Computed values

## PtGe$_{2}$ [Pnnm], (1 0 0) facet, 8.6 Å film
PBE results
remark: doubtful: it includes the strain energy of another functional's geometry
surface energy σ: 1.43 J/m2

## alpha-cristobalite SiO2 [P43212], (001) surface, 7.1 Å film
LDA results
electron affinity: 4.91 eV
expt.: SiO2 (amorphous): electron affinity 0.9 eV (300 K, approximate)

## TiCrSe2 [P-3m1], (10-10) surface, 9.5 Å film
PBE results
theoretical bandgap: 0.00 eV

## PbSiGe2 [P3m1], (11-20) surface, 8.3 Å film
PBE results
surface energy σ: 0.60 J/m2

## ZrWC2 [P-6m2], (11-20) surface, 4.6 Å film
r2SCAN results
work function φ: 3.69 eV

## PdSeS [Pca2$_{1}$]
PBEsol results
mean atomic volume: 19.7 Å³ per atom

## Hf2Zr2TiAlN6 [C2]
SevenNet-0 (machine-learned potential) results
incompressibility: 266 GPa

## ordered Ta$_{0.5}$Nb$_{0.5}$P [Imm2], (1 0 0) facet, 9.9 Å film
PBE results
work function φ: 4.72 eV

## ordered Sc$_{0.5}$Al$_{0.5}$N [Pmmm], neutral V$_{\mathrm{Sc}}$, under +1.6% of biaxial strain in the (100) plane ({110} on the underlying cubic axes), 64-atom cell
HSE03 results
remark: doubtful: the moment doesn't fit the electron count, so bands are partly filled on this k-mesh
theoretical max. energy gap near E$_{F}$: 1.754 eV
theoretical HOMO-LUMO energy gap ΔE$_{HL}$: 0.000 eV
total spin moment per cell: 2.242 μB
maximum spin magnetic moment on a single atom: 0.280 μB

## Ga$_{2}$AlIn$_{2}$As$_{5}$ [P1]
PBEsol results
theoretical bandgap: 0.36 eV

## InSc$_{2}$N$_{3}$ [C2/m], (1 0 0) facet, 4.8 Å film
PBEsol results
surface energy σ: 2.26 J/m2

## Nb3Ga2 [P4/mbm], neutral Ga vacancy, 30-atom cell
r2SCAN results
average DOS within approximately ±0.4 eV of the Fermi level: 0.513 states/eV per atom